Computed values

Ba2F2GeTe2 (space group #115), antimony dopant on a tellurium site (Sb(Te)), 1 in every 8 substituted | HSE06 | calculated widest gap near the Fermi level 0.470 eV | calculated gap between filled and empty levels 0.000 eV